otherwise clean Si(001)-2×1, with its top layer of Ge, reaction AsH* → As* + H* (decomposition of an adsorbed fragment; the group's H moves to a surface Ge atom that is two bonds from its site) bridging the two atoms of one dimer (Ge and Ge), 2.36 nm² cell by r2SCAN+rVV10 → length of the new H-Ge bond in the product 1.54 Å
otherwise adsorbate-free Ge(001)-(2×1), reaction SiH2* → SiH* + H* (decomposition of an adsorbed fragment; the group's H moves to a surface Ge atom that is two bonds from its site) bridging the two atoms of one dimer (Ge and Sn), 2.56 nm² cell by r2SCAN+rVV10 (remark: the surface rearranged as it relaxed) → length of the new H-Ge bond in the product 1.54 Å